Within DFT (r2SCAN), NbRu2Ge (Fm-3m, #225) (at the lattice parameters of HfRu2Ge) is found to have an average nearest-neighbor distance ⟨dNN⟩ of 2.691 Å and an avg. NN distance at the Nb site (8 neighbors) of 2.691 Å.
Within DFT (r2SCAN), RbLiCdO2 (C2/m, #12) ((001) plane strained biaxially by +1%) is found to have an E_strain of 1.083 meV/atom and a mean biaxial stress (tension positive) of 1.052 GPa.
W2TaAl3 (Cmmm, #65) was studied in PET-OMat-S (machine-learned potential) (remark: without LO-TO splitting), where its ω_max(Γ) equals 340 cm-1.
Within DFT (r2SCAN), TiNi5Al4 (P4/mmm, #123) is found to have a ΔHf of -0.62 eV/atom.
Within rVV10, AsF3 (Pna2_1, #33) (at 3 GPa) (remark: without LO-TO splitting) is found to have an ω_max(Γ) of 642 cm-1.
GaAlN2 (Pmmn, #59) (sheared by +3% between the [010] and [001] axes) was studied in PET-OMAD-S (machine-learned potential), where its isotropic average of the lattice thermal conductivity tensor at room temperature equals 14.12 W/(m K) and its κl,avg (300 K, no isotope scattering) equals 14.18 W/(m K).
Ba3Ca (P4/mmm, #123) was studied in DFT (r2SCAN) (remark: doubtful: the average over energy may be far from the value at the Fermi level itself, and can even change the other way), where its electronic density of states near the Fermi level (within about 0.2 eV) equals 1.446 states/eV per atom.
TeSe (C2, #5) was studied in PET-OMAD-S (machine-learned potential), where its Hill shear modulus equals 24.26 GPa, its Hill Young's modulus EH equals 56.94 GPa, its highest Γ-point phonon frequency of the simulation cell equals 197.6 cm-1, its mixing energy relative to Te and Se in the P3121 structure equals -19.15 meV/atom, its isotropic Poisson ratio (VRH) equals 0.173 and its speed of sound (longitudinal, polycrystalline) equals 3.154 km/s.
HfAu (Pmma) was studied in DFT (PBEsol), where its electronic density of states near the Fermi level (within about 0.2 eV) equals 0.999 states/eV per atom, its Fermi velocity averaged over the Fermi surface equals 3.533 10⁵ m/s, its Drude plasma energy ħω_p averaged over directions equals 4.867 eV and its orientation-averaged ρλ product equals 9.581 10⁻¹⁶ Ω m².
Within sX-LDA, HfPt2Ni (P4/mmm, #123) is found to have an electronic density of states near the Fermi level (within about 0.4 eV) of 0.328 states/eV per atom.
Ba2Rh4Ge2AsP (Amm2) was studied in PET-OMAD-S (machine-learned potential), where its polycrystalline transverse sound velocity equals 2.332 km/s and its elastic Debye temperature θD equals 282.8 K.
Within DFT (r2SCAN), Zn4Se2STe (I-42m, #121) is found to have a density of 5.176 g cm⁻³, an average nearest-neighbor distance ⟨dNN⟩ of 2.413 Å, a unit-cell edge length a of 5.711 Å, a cell parameter along the c axis of 11.39 Å, a mean nearest-neighbour (NN) distance of selenium for a coordination number of 4 of 2.468 Å and a mean nearest-neighbour (NN) distance of sulfur for a coordination number of 4 of 2.351 Å.